Calculated properties

Formula  Space group  System  Theory  Remark  Result
Ga2V4N  I41/amd  (1 0 1) facet  r2SCAN+rVV10  -  surface energy 2.2 J/m²
AlYSe3  P21/c  -  HSE  -  calculated least direct gap 2.67 eV
Re3Zr4  P6/mmm  -  r²SCAN  -  formation energy -0.3 eV per atom
Ni3CoSi8  Pm-3m  (1 1 0) facet, spin-paired calculation  RPBE  -  surface energy 1.2 J/m²
TlNb6Te8  P-3  -  r²SCAN  -  calculated band gap 0.0 eV
NaSbBr4  C2/c  (0 2 1) facet  r2SCAN+rVV10  -  surface energy 0.2 J/m²
Zn16SnSi7O32  I-4  -  r2SCANh  -  formation energy -2.2 eV per atom
Cu6SnO8  Fm-3m  -  r²SCAN  -  formation energy -0.9 eV per atom
Al7Fe5Th  Imm2  -  r²SCAN  -  shear modulus 86 GPa; Young's modulus 209 GPa
YSi (yttrium monosilicide)  Pnma  -  r²SCAN  -  mean energy of a set of vacancies 2.19 eV
YLiGe  P-62m  -  r²SCAN  -  mean energy of a set of vacancies 2.15 eV
ZnNd3N  Pm-3m  (1 0 0) facet  r²SCAN  on the Nd2N side of (100), with the saddle 0.04 eV below the gas  barrier to splitting gaseous H2 in r2SCAN 0 eV
Zn2FeAlTi2P6O24  R3  -  r2SCAN+U  -  shear modulus 62 GPa; Young's modulus 163 GPa
MoCoSeO6  P21212  -  r2SCAN+U+rVV10  -  formation energy -1.4 eV per atom
In24MnAs7Te24  P1  -  r2SCAN+rVV10  -  calculated band gap 0.1 eV
Li2HfMoO6  R3  -  r²SCAN  -  calculated band gap 2.9 eV